formula	symmetry	case	method	result
SnSi4C3Ge2	Cm	-	PBEsol	unit-cell parameter a 5.973 Å; unit-cell edge length b 3.449 Å; c-axis lattice parameter 14.86 Å
MgZnO2(100) surface	Pmn2_1	8.2-Å-thick slab	rigid-ion Morse (force field)	surface energy γ 1.27 J/m^2